First-principles data

[r2SCAN+rVV10] a free-standing (001) film of 6 cation layers cut from monoclinic (P21/c) HfO2, 2×1 cell, bare, doped with 1 Al for Hf and 1 interstitial H per 53 Å² cell, dopants in the outermost cation layer (remark: not checked against measurements): average effective coordination number of Al = 3.9, avg. bond length (Al) = 1.777 Å, average atoms-in-molecules (AIM) charge on aluminum = 2.47 e, shortest aluminum–hydrogen distance = 4.00 Å, average change in host bond vectors far from the dopant sites = 0.01 Å
[r2SCAN+rVV10] t-ZrO2 (101) slab in vacuum (P42/nmc, 6 cation layers), indexed on a 3.6 × 3.6 × 5.2 Å cell, bare, doped with 1 Al for Zr and 1 interstitial H per 45 Å² cell, dopants in the outermost cation layer (remark: not checked against measurements): average effective coordination number of Al = 4.7, avg. bond length (Al) = 1.861 Å, average atoms-in-molecules (AIM) charge on aluminum = 2.50 e, shortest aluminum–hydrogen distance = 4.26 Å, average change in host bond vectors far from the dopant sites = 0.03 Å